Computed values

According to r2SCAN, tetragonal GdNi2GeSi (I4mm) has a ħω_p of 4.49 eV, an rms electron group velocity at EF of 4.24 ×10⁵ m/s, a ρ0λ product of 11.6 ×10⁻¹⁶ Ω m², a smallest principal plasma frequency of 4.28 eV, a largest principal plasma frequency of 4.87 eV and a figure of merit ρλ along the optimal transport axis of 10.9 ×10⁻¹⁶ Ω m².
At the r2SCAN level, tetragonal Zr2Nb2Pd (I4/mmm) shows a ħω_p of 4.74 eV, an rms electron group velocity at EF of 4.35 ×10⁵ m/s, a ρ0λ product of 10.1 ×10⁻¹⁶ Ω m², a smallest principal plasma frequency of 3.79 eV, a largest principal plasma frequency of 5.15 eV and a figure of merit ρλ along the optimal transport axis of 8.55 ×10⁻¹⁶ Ω m².
At the r2SCAN level, BaLaAu2Zn2 (P-3m1) shows a ħω_p of 4.16 eV, an rms electron group velocity at EF of 5.67 ×10⁵ m/s, a ρ0λ product of 17.5 ×10⁻¹⁶ Ω m², a smallest principal plasma frequency of 2.68 eV, a largest principal plasma frequency of 4.72 eV and a figure of merit ρλ along the optimal transport axis of 13.9 ×10⁻¹⁶ Ω m².
According to r2SCAN, o-Ni4B3 has a ħω_p of 2.79 eV, an rms electron group velocity at EF of 2.46 ×10⁵ m/s, a ρ0λ product of 17.5 ×10⁻¹⁶ Ω m², a smallest principal plasma frequency of 2.34 eV, a largest principal plasma frequency of 3.22 eV and a figure of merit ρλ along the optimal transport axis of 13.8 ×10⁻¹⁶ Ω m².